a collision-limit estimate on CCSD(T)//PBE0-D3(BJ) gives the gas-phase reaction Ru(PhEt)(dmbd) → Ru(dmbd) + PhEt (PhEt: ethylbenzene, dmbd: 2,3-dimethylbutadiene) (remark: not checked against measurements) a log₁₀ of the upper-bound high-pressure-limit rate coefficient in s⁻¹ at 200 °C of -16.7, a log₁₀ of the upper-bound high-pressure-limit rate coefficient in s⁻¹ at 300 °C of -10.2 and a log₁₀ of the upper-bound high-pressure-limit rate coefficient in s⁻¹ at 400 °C of -5.7.
a collision-limit estimate on ωB97M-V//PBE0-D3(BJ) gives the gas-phase reaction LaCp2(iPr) → LaCp2 + iPr (remark: not checked against measurements) a log₁₀ of the upper-bound high-pressure-limit rate coefficient in s⁻¹ at 200 °C of -7.6, a log₁₀ of the upper-bound high-pressure-limit rate coefficient in s⁻¹ at 300 °C of -2.8 and a log₁₀ of the upper-bound high-pressure-limit rate coefficient in s⁻¹ at 400 °C of 0.5.
a collision-limit estimate on ωB97M-V//PBE0-D3(BJ) gives the gas-phase reaction AlH3(thf) → AlH3 + THF (thf: tetrahydrofuran) (remark: not checked against measurements) a log₁₀ of the upper-bound high-pressure-limit rate coefficient in s⁻¹ at 200 °C of 5.8, a log₁₀ of the upper-bound high-pressure-limit rate coefficient in s⁻¹ at 300 °C of 7.8 and a log₁₀ of the upper-bound high-pressure-limit rate coefficient in s⁻¹ at 400 °C of 9.2.
a collision-limit estimate on ωB97M-V//PBE0-D3(BJ) gives the gas-phase reaction MoO2Cl2 → MoOCl2 + O (remark: not checked against measurements; unsure, as CCSD(T) disagrees) a log₁₀ of the upper-bound high-pressure-limit rate coefficient in s⁻¹ at 200 °C of -43.7, a log₁₀ of the upper-bound high-pressure-limit rate coefficient in s⁻¹ at 300 °C of -32.9 and a log₁₀ of the upper-bound high-pressure-limit rate coefficient in s⁻¹ at 400 °C of -25.3.